At the LDA level, Hf2GeSiO8 (C2/m) shows a hole effective mass (harmonic mean over directions) of 1.676 m₀.